Computed values

Ni4Fe (P4/mmm, No. 123) / DFT-r2SCAN / largest atomic moment: 3.19 μB / magnetisation: 1.30 T / size of the spin polarisation at Fermi level: 60 % / lead of parallel spins over the best other order: 14 meV per magnetic atom; vs lab value: Ni0.8Fe0.2 (alloy, Fm-3m): saturation magnetisation = 1 T (Brillouin light scattering)
RhMnLaSi2 (I-4m2, No. 119) / DFT-r2SCAN / formation energy: -0.9 eV/atom